First-principles data

LaZr2TiN5 (Pnma)
functional: r2SCAN
total magnetic moment per atom: 0.0 μB/atom

Ag₄HfBa (Cmmm, #65)
functional: r2SCAN
average volume per atom: 25 A^3/atom